Simulation summary

Ta5Ni6Sn6 (space group Cm) | PBEsol | energy of formation -0.23 eV/atom
Th₃Si₅Te (space group Ama2) | r²SCAN+rVV10 | energy of formation -0.74 eV/atom
W₄ScN₆ (space group P3̄1m) | r²SCAN | energy of formation -0.81 eV/atom
NbScPb₂O₆ (space group R3) | r²SCAN | energy of formation -2.53 eV/atom
Cu3I2Cl (space group P-3m1) | r²SCAN+rVV10 | energy of formation -0.28 eV/atom
BiYO₄ (space group C2/c) | r²SCAN+rVV10 | energy of formation -2.24 eV/atom
Ir₂ZnSe₄ (space group Fd3̄m) | r²SCAN | energy of formation -0.49 eV/atom
Zn₂Ni₄Y (space group P4₂/mnm) | r²SCAN | energy of formation -0.26 eV/atom
ReMo₂Si₆ (space group I4/mmm) | r²SCAN | energy of formation -0.39 eV/atom
TlRhGe (space group P4/nmm), no spin | r²SCAN+rVV10 | energy of formation -0.20 eV/atom
Ir₂Si (space group Pnma) | r²SCAN | energy of formation -0.49 eV/atom
Th₂LaSbO₄ (space group P4/mmm) | r²SCAN | energy of formation -3.43 eV/atom
ScNiGe (space group Pnma) | r²SCAN | energy of formation -0.85 eV/atom
spinel In₂MgS₄ | r²SCAN | energy of formation -1.05 eV/atom
AgBa₂Ge (space group Amm2) | r²SCAN | energy of formation -0.44 eV/atom
AlKPH (space group P3m1) | r²SCAN+rVV10 | energy of formation -0.62 eV/atom